Calculations on the Sc-Ag-Pd-In compound ScAgPdIn (space group I-4m2, #119) (constrained to the ScIrPdIn lattice) with GGA-PBEsol (remark: without LO-TO splitting) yield a highest-frequency Γ mode without LO–TO splitting of 252 cm⁻¹.
Calculations on CdZnSSe (space group P3m1, #156) ((0001) in-plane biaxial strain of -0.8%) with PET-MAD-S 1.6 (machine-learned potential) (remark: without LO-TO splitting) yield a highest-frequency Γ mode without LO–TO splitting of 335 cm⁻¹.
With SevenNet-l3i5 (machine-learned potential), we obtain for NbCoNiAl (space group F-43m) (remark: without LO-TO splitting) a highest-frequency Γ mode without LO–TO splitting of 240 cm⁻¹.
With GGA-PBEsol, we obtain for Ba3SrZn2As2Sb2 (space group Pm, #6) (remark: without LO-TO splitting) a highest-frequency Γ mode without LO–TO splitting of 256 cm⁻¹.